Calculated properties

Calculations on rhombohedral As2 Pd1 Se2 (#166) with r2SCAN+rVV10 yield a magnetic moment of 0.00 μB per atom. With r2SCAN+D4, we obtain for rhombohedral C3 Nb2 S2 Ta2 (#166) a magnetic moment of 0.00 μB per atom. Calculations on hexagonal N1 P3 V4 (#194) with r2SCAN (remark: the magnetic order is undecided) yield a magnetic moment of 0.00 μB per atom. With r2SCAN, we obtain for hexagonal C2 Hf1 Nb1 (#194) a magnetic moment of 0.00 μB per atom. With r2SCAN+rVV10, we obtain for SrCa(O2)2 (C2) a magnetic moment of 0.00 μB per atom. Calculations on tetragonal Ag1 Te3 (#139) with r2SCAN yield a magnetic moment of 0.00 μB per atom. Calculations on cubic Ba1 Cu3 S3 (#223) with r2SCAN yield a magnetic moment of 0.00 μB per atom. With r2SCAN, we obtain for tetragonal La4 Tl3 (#139) (remark: the magnetic order is undecided) a magnetic moment of 0.30 μB per atom.